Simulation summary

SevenNet-l3i5 (machine-learned potential) predicts that Ru substituting for Rh in KSrRhH6 [F-43m] (1 in 8) has a substitution energy E_sub of 0.4 eV.

hybrid DFT (HSE06) predicts that a Mn-on-Ir substitution (MnIr) (site 1 of 2) in TaIr [Pmma, no. 51] (site fraction 1/12) has a substitution energy E_sub of 3.3 eV.

r2SCAN+D3(BJ) gives a vanadium-on-Pd substitution in TiPd2 [I4/mmm, no. 139] (site fraction 1/18) (remark: doubtful: it includes the strain energy of another functional's geometry) a substitution energy E_sub of 1.0 eV.

DFT (r2SCAN) predicts that W substituting for Zr in Zr4Nb2C3N3 [C2/m] (1 in 12) has a substitution energy E_sub of 3.4 eV.

DFT (PBEsol) gives a Ga-on-Ge substitution (GaGe) (next to 3 Hf and 6 Rh) in HfRhGe [P31m, no. 157] (site fraction 1/9) a substitution energy E_sub of 0.1 eV.

DFT (LDA) predicts that a Te-on-Mg substitution (TeMg) in MgC2 [P4_2/mnm, no. 136] (site fraction 1/8) (remark: doubtful: it includes the strain energy of another functional's geometry) has a substitution energy E_sub of 4.9 eV.

r2SCAN+D3(BJ)-ATM gives a Cu-on-Mg substitution (CuMg) in MgZrIn6 [P4/mmm, no. 123] (site fraction 1/4) a substitution energy E_sub of 0.8 eV.

hybrid DFT (HSE06) gives a Si-on-Al substitution (SiAl) (3-fold site) in PdAl3 [P2_1/m, no. 11] (site fraction 1/36) a substitution energy E_sub of 1.3 eV.

vdW-DF-cx predicts that a Cd-on-Ru substitution (CdRu) in C54 RuAl2 (site fraction 1/8) (remark: doubtful: it includes the strain energy of another functional's geometry) has a substitution energy E_sub of 4.1 eV.

MACE-MPA-0 (machine-learned potential) gives a Bi-on-S substitution (BiS) in stannite Cu2ZnSnS4 (site fraction 1/16) a substitution energy E_sub of 1.9 eV.

DFT (r2SCAN) predicts that a Se-on-S substitution (SeS) (1-fold site) in PbN2S2 [P2_12_12_1, no. 19] (site fraction 1/16) (remark: doubtful: it includes the strain energy of another functional's geometry) has a substitution energy E_sub of 0.1 eV.

DFT (PBEsol) gives a Fe-on-Mo substitution (Fe_Mo) (site 2 of 4) in VMo7 [P4/mmm, no. 123] (site fraction 1/28) a substitution energy E_sub of 0.8 eV.

DFT (PBEsol) gives a N-on-B substitution (NB) in Co2B [I4/mcm, no. 140] (site fraction 1/8) a substitution energy E_sub of 2.6 eV.

rMS-RPBEl predicts that a Pb-on-Si substitution (PbSi) (site 3 of 3) in beta′-Mg9Si5 (site fraction 1/10) has a substitution energy E_sub of 0.2 eV.

hybrid DFT (HSE06) gives a Si-on-As substitution (SiAs) in Al4P3As [P3m1, no. 156] (site fraction 1/4) (remark: doubtful: it includes the strain energy of another functional's geometry) a substitution energy E_sub of 2.5 eV.

hybrid DFT (HSE06) gives Sc substituting for Nb in Nb3Au [Pm-3n] (1 in 24) a substitution energy E_sub of -0.6 eV.